formula & method & remark & energy per atom to add monolayer 3 from the unstrained bulk metal [eV] \\
\hline
pseudomorphic V on clean cubic TaN(100) & DFT (PBEsol) & the same calculation in r2SCAN+rVV10 missed its lab check on wetting; a layer relaxed to another structure in this method; a soft, vacancy-free slab, unlike the real crystal; the slab's layers can slide, which moves energies by 0.2 eV & -0.08 \\
pseudomorphic Ru on Au(110) & RPBE & the same calculation in r2SCAN+rVV10 missed its lab check on wetting; two layers have merged into one denser, buckled layer & 0.13 \\